{"compound": "Fe1 O2 Pt1", "space_group": "#166", "system": "(11-20) slab, 8.3 Å thick film", "method": "MACE-MPA-0 (machine-learned potential)", "E_surf [J/m²]": 0.8}
{"compound": "Cd1 Ge1 K2 O4", "space_group": "#82", "system": "(100) slab, 5.9 Å thick film", "method": "vdW-DF2", "remark": "doubtful: it includes the strain energy of another functional's geometry", "E_surf [J/m²]": 0.5}